First-principles data

compound & system & functional & remark & result \\
\hline
gas-phase reaction Li(Me-amd) + H2O → Li(OH) + HMe-amd & Me-amd: N,N'-dimethylacetamidinato & r2SCAN-D4//PBE0-D3(BJ) & not checked against measurements & 298 K reaction enthalpy 38.6 kJ mol⁻¹ \\
gas-phase reaction Ru(EtCp)Me(CO)2 + NH3 → Ru(EtCp)(NH2)(CO)2 + CH4 & - & r2SCAN-D4//PBE0-D3(BJ) & not checked against measurements & 298 K reaction enthalpy 3.2 kJ mol⁻¹ \\
gas-phase reaction BiH2(NEtMe) → BiH3 + MeN=CHMe & - & ωB97M-V//PBE0-D3(BJ) & not checked against measurements & 298 K reaction enthalpy 43.3 kJ mol⁻¹; free energy change ΔG for the reaction at 298 K, 1 bar -2 kJ mol⁻¹; free energy change ΔG for the reaction at 500 K, 1 bar -34 kJ mol⁻¹; free energy change ΔG for the reaction at 700 K, 1 bar -65 kJ mol⁻¹ \\
gas-phase reaction Ni(tmeda)Cl₂ + AlH₃ → NiH(tmeda)Cl + AlH₂Cl & tmeda: tetramethylethylenediamine & PBE0-D3(BJ)//ωB97X-D3(BJ) & not checked against measurements; a ground state's spin is unsure & ΔHr(T = 298 K) 6.6 kJ mol⁻¹ \\
gas-phase reaction InH2(tBu) → InH3 + Me2C=CH2 & - & ωB97M(2)//PBE0-D3(BJ) & not checked against measurements & 298 K reaction enthalpy 71.7 kJ mol⁻¹ \\
gas-phase reaction SnH3(CF3) → SnH2 + CHF3 & - & ωB97M-V//PBE0-D3(BJ) & not checked against measurements & 298 K reaction enthalpy 40.9 kJ mol⁻¹; free energy change ΔG for the reaction at 298 K, 1 bar -3 kJ mol⁻¹; free energy change ΔG for the reaction at 500 K, 1 bar -34 kJ mol⁻¹; free energy change ΔG for the reaction at 700 K, 1 bar -62 kJ mol⁻¹ \\
the gas-phase reaction BiH2(OtBu) → BiH + tBuOH & - & CCSD(T)//PBE0-D3(BJ) & not checked against measurements; spin-orbit coupling is treated only roughly & 298 K reaction enthalpy -4.9 kJ mol⁻¹ \\
gas-phase reaction RuCl3 → RuCl2 + Cl & - & ωB97M-V//PBE0-D3(BJ) & not checked against measurements; spin-orbit coupling is treated only roughly & ΔHr(T = 298 K) 228.7 kJ mol⁻¹ \\